Computed values

Compound  Space group  Functional  Result
HfCo$_{2}$Au  P4/mmm  BEEF-vdW  elastic constant C12 114.8 GPa; elastic constant C13 131.4 GPa; elastic constant C33 249.3 GPa; elastic constant C44 120.3 GPa; largest spin moment on one atom 0.622 μB; Poisson's ratio (Hill average) 0.267
FeCoSi$_{2}$  P4/mmm  DFT-PBEsol  elastic constant C12 164.9 GPa; elastic constant C13 220.0 GPa; elastic constant C33 316.5 GPa; elastic constant C44 84.57 GPa; largest spin moment on one atom 0.542 μB; Poisson's ratio (Hill average) 0.369
Hf2TiSb  P4/mmm  DFT-PBEsol  elastic constant C12 118.8 GPa; elastic constant C13 78.32 GPa; elastic constant C33 215.8 GPa; elastic constant C44 68.22 GPa; largest spin moment on one atom 0.091 μB; Drude plasma energy (mean over directions) 3.458 eV
WMnMoAl  F-43m  DFT-PBEsol  elastic constant C12 173.8 GPa; elastic constant C44 111.5 GPa; largest spin moment on one atom 1.576 μB; Poisson's ratio (Hill average) 0.317; longitudinal speed of sound in a polycrystal 5.635 km/s; transverse speed of sound in a polycrystal 2.915 km/s
Ag2RhCu  P4mm  DFT-PBEsol  elastic constant C12 116.0 GPa; elastic constant C13 143.4 GPa; elastic constant C33 177.1 GPa; elastic constant C44 75.61 GPa; largest spin moment on one atom 0.276 μB; Drude plasma energy (mean over directions) 5.251 eV
Ni$_{3}$Rh  Pm$\bar{3}$m  DFT-PBEsol  elastic constant C12 191.6 GPa; elastic constant C44 147.5 GPa; largest spin moment on one atom 0.676 μB; Poisson's ratio (Hill average) 0.304; longitudinal speed of sound in a polycrystal 6.050 km/s; transverse speed of sound in a polycrystal 3.210 km/s
YZrCu$_{2}$  Fm$\bar{3}$m  DFT-PBEsol  elastic constant C12 84.58 GPa; elastic constant C44 35.54 GPa; largest spin moment on one atom 0.247 μB; Drude plasma energy (mean over directions) 4.452 eV; resistivity times mean free path, ρλ (mean over directions) 9.602 10⁻¹⁶ Ω m²; Poisson's ratio (Hill average) 0.366
NbFePtPd  I$\bar{4}$m2  DFT-PBEsol  elastic constant C12 203.8 GPa; elastic constant C13 185.4 GPa; elastic constant C33 303.4 GPa; elastic constant C44 131.0 GPa; largest spin moment on one atom 2.124 μB; Poisson's ratio (Hill average) 0.319